First-principles data

Ag on W's site in free-standing monolayer 2H-WSe2 / r²SCAN+rVV10 (remark: not checked against measurements) / formation energy of the uncharged defect relative to face-centred cubic silver and body-centred cubic tungsten 5.36 eV
C_Se point defect in unsupported puckered 2D SnSe / r²SCAN+rVV10 (remark: a lower bound, as the guest's own compounds aren't counted; not checked against measurements) / ΔH$_{f}$ of the neutral defect, Sn-rich, C referenced to graphite 3.95 eV / ΔH$_{f}$ of the neutral defect, Se-rich, C referenced to graphite 4.60 eV
Te-substitutional As in freestanding ML 2H-MoTe$_{2}$ / r²SCAN+rVV10 (remark: a lower bound, as the guest's own compounds aren't counted; not checked against measurements) / neutral defect formation energy under Mo-rich conditions, with μ_As referenced to solid As 0.59 eV / neutral defect formation energy under Te-rich conditions, with μ_As referenced to solid As 0.92 eV
P on Se's site in free-standing monolayer 2H-MoSe2 / HSE06 (remark: not checked against measurements) / formation energy when neutral (from black P and solid Se) 1.56 eV
Ge on Sn's site beside a vacancy of S in free-standing monolayer 1T-SnS2 / r²SCAN+rVV10 (remark: not checked against measurements) / formation energy when neutral (from diamond-structure Ge, α-Sn and α-S) 2.62 eV
substitutional defect (CO)_S in an unsupported 2H-MoS$_{2}$ monolayer / r²SCAN+rVV10 (remark: not checked against measurements) / formation energy when neutral (from graphite, O2 gas and α-S) 1.15 eV
Sn on B's site beside Cl on N's site in free-standing monolayer h-BN / HSE06 (remark: depends on the cell's size; not checked against measurements) / formation energy when neutral (from α-Sn, Cl2 gas, α-B and N2 gas) 7.06 eV
W_Si defect in a free-standing WSi$_{2}$N$_{4}$ monolayer / HSE06 (remark: not checked against measurements) / formation energy when neutral (from bcc W and diamond-structure Si) 5.29 eV